TiBaP2S8 (space group P-3) (+4.5% biaxial strain in (0001), no Poisson relaxation) was studied in PBEsol (remark: doubtful), where its ε(0) equals 33.7.
Within r2SCAN, Sc6As3TeSe2 (space group C2/m) is found to have a unit cell dimension a of 6.770 angstrom, a lattice parameter b of 11.72 angstrom, a cell parameter along the c axis of 6.841 angstrom, a ρ_calc of 5.057 g cm⁻³, a ⟨dNN⟩ of 2.700 angstrom and a cell angle beta (conventional cell) of 109.3 deg.
Within optB88-vdW, HfZr2Cu intermetallic (space group P4/mmm) (ε_biax = -0.8% in the (001) plane) is found to have a density of states N(E) averaged over approximately EF ± 0.2 eV of 0.759 states/eV per atom, a Fermi velocity averaged over the Fermi surface of 2.929 10⁵ m/s, a strain energy per atom of 0.917 meV/atom and a mean in-plane stress (negative in compression) of -1.040 GPa.
AlIn3P3Sb (space group Pmm2) was studied in r2SCAN (remark: without LO-TO splitting), where its highest Γ-point phonon frequency equals 391 cm-1.
Within PET-OMat-S (machine-learned potential), rutile HfO2 (space group P42/mnm) is found to have an average κL at room temperature of 20.95 W m-1 K-1, a κph(300 K) perpendicular to the c axis of 17.91 W m-1 K-1, a κL along the c axis at room temperature of 27.02 W m-1 K-1 and an average lattice thermal conductivity of the isotopically pure crystal at room temperature of 21.06 W m-1 K-1. As measured, HfO2 (monoclinic, P21/c) has a thermal conductivity of 1.67 W/(m K) (311 K) and a thermal conductivity of 1.14 W/(m K). As measured, HfO2 (phase not stated) has a thermal conductivity of 1.1 W/(m K) (298 K).
Within HSE06, Ti2CO (space group R3m) is found to have a B0 of 247 GPa.
Mg2SeTe (space group R-3m) was studied in r2SCAN (remark: without LO-TO splitting), where its highest Γ-point phonon frequency equals 308 cm-1.
lithium zinc phosphide (space group P63mc) was studied in r2SCAN, where its hole effective mass mh* harmonically averaged over directions equals 0.265 m_0.